First-principles data

Formula & Symmetry & System & Method & Mean atomic volume [Å3/atom] \\
\hline
WSi & P4/nmm & under uniaxial strain of +2% in the [100] direction & OFR2 & 14.0 \\
Nb2Pd & I4/mcm & -2.4% biaxial strain in the (001) plane & r2SCAN & 16.9 \\
Cs$_{2}$HgGeSe$_{4}$ & I$\bar{4}$ & - & HSE06 & 35.2 \\
Ba$_{2}$Te$_{2}$Se$_{3}$S & Fmm2 & - & r2SCAN & 31.1 \\
NiAuPb$_{2}$ & P$\bar{3}$m1 & ε$_{biax}$ = -1.2% in the (10$\bar{1}$0) plane & PBEsol & 21.1 \\
CaZn$_{5}$Te$_{6}$ & P3m1 & - & MACE-MPA-0 (machine-learned potential) & 31.9 \\
BaSr$_{2}$PbSb$_{2}$O & I4mm & - & PBEsol & 30.0 \\
SrMgAu$_{2}$Si$_{2}$ & P$\bar{3}$m1 & - & HSE06 & 20.3 \\